DFT results

According to r²SCAN+rVV10, a monoclinic Mg$_2$Sn$_2$As$_3$P(11$\bar{1}$) slab (C2) has a surface energy of 0.8 J/m2. At the r²SCAN+rVV10 level, the (2-1-13) surface of MgSn6Ge7Te14 (R3) shows a surface energy of 0.4 J/m2. According to r2SCAN, a rhombohedral MgV$_2$B$_6$(11$\bar{2}$3) slab (R$\bar{3}$m) has a surface energy of 2.7 J/m2. According to r²SCAN+rVV10, an orthorhombic Ag$_2$SiSeS$_2$(010) slab (Cmc2$_1$) has a surface energy of 0.4 J/m2.